Simulation summary

Cs₂OsO₂Cl₄ (100) [I4/mmm, #139] (t_film = 3.6 Å) was studied in HISS, where its calculated bandgap energy equals 4.3 eV.
Within HSE06, Cs₂ScCoBr₆ (10-10) [P-3m1, #164] (t_film = 19.7 Å) is found to have a calculated bandgap energy of 2.1 eV.
Within HSE06+D3, a sheet of SrBi2O4 [R-3m] (2 layers) is found to have a calculated bandgap energy of 3.3 eV.
A two-dimensional crystal of MnPt₃O₈ [R-3m, #166] (1-layer-thick film) was studied in HSE06 (remark: not the ground state), where its calculated bandgap energy equals 2.9 eV.
Within PBEsol, Cd₃ZnHgSeTe₄ [Pm, #6] (remark: doubtful: the gap is so narrow that the bands may be crossed or inverted) is found to have a calculated bandgap energy of 0.1 eV.
Within r2SCAN, Sn₂Si₄GeC [Pm, #6] is found to have a calculated bandgap energy of 0.0 eV.
A thin film exposing the (100) face of MgNi₂Si₂ (ca. 11 Å thick, in the ordered crystal's own setting) was studied in HSE06, where its calculated bandgap energy equals 0.0 eV.
A two-dimensional crystal of NbTe₃ [Cmcm, #63] (1-layer-thick film) was studied in HSE06+D3(BJ), where its calculated bandgap energy equals 0.0 eV.
The (100) surface of CuNb2O6 [P-1] (7.3 Å film) was studied in PBEsol (remark: not the ground state; doubtful: the gap is so narrow that the bands may be crossed or inverted), where its calculated bandgap energy equals 0.1 eV. Experiment gives CuNb2O6 (phase not stated) a band gap of 1.9 eV (powder, p-type, solution combustion synthesis, calcined at 600 C).
Within r²SCAN+D3(BJ)-ATM, Ca₄Zn₃In (100) [I4/mmm, #139] (t_film = 7.8 Å) is found to have a calculated bandgap energy of 0.0 eV.
Within HSE06, Sr₂PdIn₂Sn₄ (101) [I4/mmm, #139] (t_film = 11.4 Å) is found to have a calculated bandgap energy of 0.0 eV.
The (110) surface of MgY2Au [P4/mmm] (12.9 Å film) was studied in r2SCAN, where its calculated bandgap energy equals 0.0 eV.